Within r²SCAN, CeY2In3 in P4/mmm, #123 is found to have a DOS near EF (about ±0.4 eV) of 1.044 states/eV per atom, a degree of spin polarisation around EF of 39.95 % and a highest spin moment of any atom of 1.189 μB. Pt incorporated on the Ir sublattice (Pt(Ir)) in A15 V3Ir (25% Pt doping) was studied in r2SCAN+rVV10, where its DOS near EF (about ±0.4 eV) equals 0.827 states/eV per atom. Within r²SCAN, Cd substituting for Al in NbRuAl2 in P4/mmm (5% Cd) is found to have a DOS near EF (about ±0.4 eV) of 0.557 states/eV per atom. YRhGa in Pnma, #62 was studied in GGA-PBEsol, where its DOS near EF (about ±0.4 eV) equals 0.585 states/eV per atom. TaIrRh in P63/mmc, #194 was studied in GGA-PBEsol, where its DOS near EF (about ±0.4 eV) equals 0.637 states/eV per atom. Al incorporated on the Sn sublattice (Al(Sn)) in La5Sn2O12 in C2/m, #12 (1 in every 4 substituted) was studied in r²SCAN, where its DOS near EF (about ±0.4 eV) equals 0.848 states/eV per atom. Within HSE, MnFe4 in R-3m is found to have a DOS near EF (about ±0.4 eV) of 0.394 states/eV per atom, a degree of spin polarisation around EF of -61.26 % and a highest spin moment of any atom of 3.557 μB. Within r²SCAN, Sn substituting for Ga (4-fold site) in Ca2ZnGa3Al4 in P-4m2 (1 in 12) is found to have a DOS near EF (about ±0.4 eV) of 0.217 states/eV per atom. Within optB88-vdW, As incorporated on the Se sublattice (As(Se)) (site 3 of 3) in NbMoSe3Te in P-3m1, #164 (1 in every 18 substituted) is found to have a DOS near EF (about ±0.4 eV) of 0.565 states/eV per atom. Within r2SCAN+SOC, a neutral missing Ir atom (V(Ir)) in W2Ru3Ir3 in P-6m2, #187 (24 atoms per supercell) is found to have a DOS near EF (about ±0.4 eV) of 0.649 states/eV per atom. Within HSE, Rh4LiSn7 in Imma, #74 (distant dopant pair) is found to have a DOS near EF (about ±0.4 eV) of 0.330 states/eV per atom. Heusler HfCu2Al was studied in optB88-vdW, where its DOS near EF (about ±0.4 eV) equals 0.293 states/eV per atom. Within BEEF-vdW, Hf12TiAl3 in P4/mmm, #123 is found to have a DOS near EF (about ±0.4 eV) of 1.031 states/eV per atom. Within r2SCAN+SOC, Pb substituting for Si in SrAuSi in P-6m2 (1 in 8) is found to have a DOS near EF (about ±0.4 eV) of 0.473 states/eV per atom. Within vdW-DF2, Ba2ZnGa4Si3 in P-4m2, #115 is found to have a DOS near EF (about ±0.4 eV) of 0.300 states/eV per atom. Cd incorporated on the Au sublattice (Cd(Au)) (site 2 of 3) in BaAu12 in C2/m, #12 (1 in every 24 substituted) was studied in HSE, where its DOS near EF (about ±0.4 eV) equals 0.215 states/eV per atom. Zn incorporated on the Pd sublattice (Zn(Pd)) (site 4 of 4) in Nb2Pd9In in P4/mmm, #123 (1 in every 18 substituted) was studied in OFR2, where its DOS near EF (about ±0.4 eV) equals 0.786 states/eV per atom. MgGa5O8 in F-43m, #216 was studied in LDA (VWN), where its DOS near EF (about ±0.4 eV) equals 0.085 states/eV per atom. Within r²SCAN, Mo incorporated on the Pd sublattice (Mo(Pd)) (site 2 of 2) in Pd2Al in Pnma, #62 (12.5% Mo doping) is found to have a DOS near EF (about ±0.4 eV) of 0.523 states/eV per atom. Within rev-vdW-DF2, Sr2Rh3AgSb4 in P-4m2, #115 is found to have a DOS near EF (about ±0.4 eV) of 0.593 states/eV per atom. Within optB88-vdW, a neutral missing Te atom (V(Te)) (site 3 of 3) in Hf3S2SeTe3 in Cm, #8 (27 atoms per supercell) is found to have a DOS near EF (about ±0.4 eV) of 0.378 states/eV per atom. Within GGA-PBEsol, La incorporated on the Sr sublattice (La(Sr)) in Sr2IrNiO6 in I4/m, #87 (1 in every 8 substituted) (remark: doubtful: the moment doesn't fit the electron count, so bands are partly filled on this k-mesh) is found to have a DOS near EF (about ±0.4 eV) of 0.490 states/eV per atom, a degree of spin polarisation around EF of -22.78 %, a total spin magnetic moment of the cell of 18.69 μB and a highest spin moment of any atom of 1.656 μB. Within r2SCAN+SOC, a neutral missing Pd atom (V(Pd)) in MgPdGa in P-6m2, #187 (36 atoms per supercell) is found to have a DOS near EF (about ±0.4 eV) of 0.324 states/eV per atom. Within rev-vdW-DF2, rock-salt NbC in Fm-3m is found to have a DOS near EF (about ±0.4 eV) of 0.370 states/eV per atom. Ta4WRu3 in I4/mmm, #139 was studied in r²SCAN, where its DOS near EF (about ±0.4 eV) equals 0.813 states/eV per atom. Within HSE, Cu incorporated on the Ir sublattice (Cu(Ir)) (site 3 of 3) in Ca2Ir5B4 in Fmmm, #69 (1 in every 15 substituted) is found to have a DOS near EF (about ±0.4 eV) of 0.135 states/eV per atom. Within HISS, Ta6W5Mo in Immm, #71 is found to have a DOS near EF (about ±0.4 eV) of 0.646 states/eV per atom. Within DFT-LDA, MgTi3C in Pm-3m, #221 is found to have a DOS near EF (about ±0.4 eV) of 0.663 states/eV per atom. Within rVV10, Si substituting for C in Hf4C2SbTe in P-6m2 (1 in 8) is found to have a DOS near EF (about ±0.4 eV) of 0.365 states/eV per atom. A neutral missing Ru atom (V(Ru)) in Sr2TiRuO6 in Fm-3m, #225 (40 atoms per supercell) was studied in GGA-PBEsol, where its DOS near EF (about ±0.4 eV) equals 0.376 states/eV per atom, its degree of spin polarisation around EF equals 26.74 %, its total spin magnetic moment of the cell equals 4.738 μB and its highest spin moment of any atom equals 0.868 μB. Within HSE, Sc2Ag3 in I4/mmm, #139 is found to have a DOS near EF (about ±0.4 eV) of 0.483 states/eV per atom. Bi incorporated on the As sublattice (Bi(As)) in YZrAs in P4/nmm, #129 (1 in every 8 substituted) was studied in SG4, where its DOS near EF (about ±0.4 eV) equals 0.798 states/eV per atom.